First-principles data

HSE predicts that TaNbP2 (Pmm2) (+0.75% biaxial strain in the (010) plane) has a cell volume per atom of 15.8 Å3/atom.
TM predicts that ZnCd3STe3 (R3m, rhombohedral) has a ΔEf of -0.37 eV per atom.
HSE gives W3NbC4 (Amm2, orthorhombic) a near-Fermi-level density of states (DOS, window half-width ≈ 0.2 eV) of 0.309 states/eV per atom.
r²SCAN predicts that Mg4ZnS4Se (R3m, rhombohedral) has a direction-averaged hole mass mh (harmonic mean) of 0.478 m₀.
r²SCAN+D3(BJ) gives Cd6ZrO8 (Fm-3m) (remark: doubtful) a static k value of 15.6.
r²SCAN predicts that Na4AuBr2Cl (P2/m) has an electron effective mass of 0.36 m₀.
GGA-PBEsol gives CaPdAs2O6 (R3, rhombohedral) (remark: doubtful: the cell may not be fully relaxed) a direction-averaged hole mass mh (harmonic mean) of 6.016 m₀.
r²SCAN predicts that BaAs2Sb (C2/m, monoclinic) has a softest optical mode frequency at q = 0 (negative if unstable) of 21.74 cm^-1.
PBEsol+D3(BJ) predicts that wurtzite CdSe (P6_3mc, hexagonal) (+0.5% biaxial strain in the (10-10) plane) has a strain energy per atom of 0.274 meV/atom and a mean in-plane stress (negative in compression) of 0.340 GPa.
rVV10 gives Al2Ti4O11 (P-1) a calculated Eg^dir of 2.623 eV.
GGA-PBEsol gives NiPdSn (I4/mmm, tetragonal) (remark: without LO-TO splitting) a highest phonon wavenumber at q = 0 (without LO–TO splitting) of 225 cm^-1.
r²SCAN gives CsGaH4 (F-43m, cubic) a ΔEf of -0.27 eV per atom.
r²SCAN gives CaAuP (Amm2, orthorhombic) a near-Fermi-level density of states (DOS, window half-width ≈ 0.4 eV) of 0.212 states/eV per atom and a Γ-point frequency of the computational cell's topmost phonon branch of 340.6 cm^-1.
PET-OMat-S (machine-learned potential) predicts that CsInC2S6 (R-3, rhombohedral) has a cell volume per atom of 27.5 Å3/atom.
PET-MAD-S 1.6 (machine-learned potential) gives ThCr2Si2-type LaNi2As2 (-1.5% biaxial strain in the (001) plane) a cell volume per atom of 17.2 Å3/atom.
PET-OMAD-S (machine-learned potential) predicts that Ti8Mo2NiPt (I4/mmm, tetragonal) (-0.75% biaxial strain in the (100) plane) has a strain energy per atom of 1.033 meV/atom and a mean in-plane stress (negative in compression) of -1.458 GPa.
HISS predicts that Li2Cu2TiS4 (I-42m, tetragonal) has a calculated bandgap of 3.11 eV.
GGA-PBEsol gives Ca4Pd (Pm-3m, cubic) a near-Fermi-level density of states (DOS, window half-width ≈ 0.2 eV) of 0.686 states/eV per atom, a GH of 14.32 GPa, a Young's modulus E in the Hill approximation of 36.58 GPa, a single-crystal elastic constant C11 of 54.05 GPa, a single-crystal elastic constant C12 of 14.05 GPa and a single-crystal elastic constant C44 of 11.42 GPa.
GW (G₀W₀@r²SCAN) predicts that KAlTe2 (I4/mcm, tetragonal) has a calculated bandgap of 3.02 eV.
MS0 gives Ti2S4Br3Cl (P1) a calculated bandgap of 1.26 eV.
rev-vdW-DF2 predicts that ZrSe2 (R-3m, rhombohedral) (+1.5% biaxial strain in the (0001) plane) has a strain energy per atom of 4.256 meV/atom and a mean in-plane stress (negative in compression) of 1.764 GPa.
PET-OMat-S (machine-learned potential) predicts that NiCoGa2 (P4/mmm, tetragonal) (remark: without LO-TO splitting) has a highest phonon wavenumber at q = 0 (without LO–TO splitting) of 228 cm^-1.
HISS gives ordered AlAs0.25P0.75 (Pmm2, orthorhombic) a calculated Eg^dir of 2.458 eV.
N12 gives CuCoS2 (P2_1/m, monoclinic) a cell volume per atom of 15.5 Å3/atom.